Computed values

formula; space group; case; method; Y vacancy migration barrier along the lowest-energy path (machine-learning potential) [eV]
Y5Si3; P63/mcm; ion: Y, by: vacancy, directions: 1; a learned potential (on structures that it relaxed and DFT didn't); 1.31